Computed values

crystal & space group & system & method & remark & result \\
\hline
monoclinic CdAl$_3$Sb$_5$ & C2, no. 5 & - & r²SCAN+rVV10 & - & density 4.81 g/cm^3; energy relative to the most stable decomposition products 46 meV atom⁻¹; E$_{coh}$ per atom 3.08 eV/atom \\
orthorhombic W$_3$C$_2$ & Amm2, no. 38 & - & r2SCAN & - & average volume per atom 11.6 Å³ per atom \\
monoclinic MnZrSe$_3$ & P2$_1$/m, no. 11 & - & r²SCAN+rVV10 & - & heat of formation -1.27 eV/atom \\
orthorhombic Sr$_2$HfZn & Pmma, no. 51 & - & r2SCAN & the magnetic order is undecided & net magnetic moment μ 0.02 μB/atom \\
orthorhombic HfGeF$_8$ & Cccm, no. 66 & - & r²SCAN+rVV10 & - & average volume per atom 13.3 Å³ per atom \\
monoclinic CeMnCl$_6$ & P2/c, no. 13 & - & HSE06 & - & heat of formation -1.81 eV/atom \\
Li2MgNiO4 & I4/mmm & - & r2SCAN & - & average volume per atom 8.2 Å³ per atom \\
Ni3PdSb3 & P-3m1 & - & r²SCAN+rVV10 & - & heat of formation -0.20 eV/atom \\
monoclinic BaZn$_4$O$_5$ & P2$_1$, no. 4 & - & r2SCAN & - & average volume per atom 13.6 Å³ per atom \\
orthorhombic MoMn & Cmme, no. 67 & (010) surface plane & r2SCAN & - & work function φ 4.46 eV \\
tetragonal Ru$_2$OsO$_6$ & P4$_2$/mnm, no. 136 & double counting: following, bands: pbesol, kelvin: 600 & PBEsol+DMFT at 600 K, paramagnetic & - & DMFT gap in the paramagnetic phase 0.0 eV; mass enhancement m*/m from DFT+DMFT 1.20; Sommerfeld coefficient γ per formula unit from DMFT 19.2 mJ/(mol K²); largest long-lived local moment of the paramagnet along a single axis from dynamical mean-field theory 0.30 μ_B; largest DMFT instantaneous on-site magnetic moment (z component) 1.46 μ_B \\
NbV3Pd8 & Pmmm & - & r2SCAN & metallic, and in good metals electrons carry most of the heat & Debye-averaged speed of sound 3.00 km s⁻¹; maximum speed of sound in any direction 5.75 km s⁻¹; minimum acoustic velocity v$_{min}$ over all propagation directions 2.06 km s⁻¹; polycrystalline acoustic impedance 54.2 MRayl; Cahill–Watson–Pohl κ$_L$,min at T = 300 K 0.89 W/m-K \\
tetragonal Zr$_3$Ti$_2$Fe$_2$Pd$_4$Sn$_5$ & P4$_2$/nmc, no. 137 & (100) surface plane & r2SCAN & - & surface energy per unit area 1.70 J/m² \\
monoclinic BiMnRhSe$_4$ & C2/m, no. 12 & - & r²SCAN+rVV10 & - & density 7.52 g/cm^3; energy relative to the most stable decomposition products 58 meV atom⁻¹; E$_{coh}$ per atom 3.79 eV/atom \\
tetragonal Ni$_4$Pd$_3$Cu & P4/mmm, no. 123 & (102) surface plane & r2SCAN & - & surface energy per unit area 1.85 J/m² \\
Mg(CF4)3(PF6)2 & P1 & - & r²SCAN+rVV10 & - & net magnetic moment μ 0.00 μB/atom \\